At the HSE06 on r2SCAN geometries level, hexagonal AlN (space group P6_3mc, no. 186) (wurtzite, [2-1-10] tension under constant 2 GPa hydrostatic tensile stress, other stress components relaxed, stress and strain relative to the hydrostatic state) (remark: not checked against measurements) shows an estimated ideal tensile strength σ_ideal at the r2SCAN peak-stress strain of 37.2 GPa.